DFT results

At the r2SCAN+rVV10 level, W(CO)$_{6}$ adsorbed on the (0001) face of β-Si$_{3}$N$_{4}$ carrying 6.0 × 10¹⁴ cm⁻² NH$_{2}$ and 6.0 × 10¹⁴ cm⁻² NH (molecular adsorption, coverage 0.67 nm⁻²) (remark: at best metastable, as a reacted form is lower in r2SCAN+rVV10) shows a shortest nonbonded O···H distance between adsorbate O and surface H of 2.45 angstrom.
At the r2SCAN+rVV10 level, CoCp(CO)2 adsorbed on TiN(111), with a full layer of NH in the places of the next N (molecular adsorption, coverage 1.08 nm⁻²) (remark: an idealized termination) shows a shortest nonbonded O···H distance between adsorbate O and surface H of 2.36 angstrom, a largest change in Co-C bond length on adsorption of 0.051 angstrom and a largest C-C bond length change upon adsorption of 0.025 angstrom.